We ran r2SCAN on Bi2MgO6 (P42/mnm) (no spin) and found that its ΔEf is -1.39 eV/atom.
We ran RPBE on tetragonal Mn3Ge(112) (remark: on (112), next to Ge and Mn) and found that its E_ads(dissociated N2, adjacent fragments, RPBE) is -0.34 eV.